| compound | symmetry | system | theory | remark | result |
|---|---|---|---|---|---|
| Mg-Pd-Au compound Mg₈PdAu₂ | Immm, No. 71 | (001) face, 18.7 Å film | HSE06 | - | theoretical band gap 0.0 eV |
| Ag-Cu compound AgCu₂ | I4/mmm, No. 139 | (101) face, 10.6 Å film | HSE06 | doubtful: it includes the strain energy of another functional's geometry | surface energy 1.1 J/m² |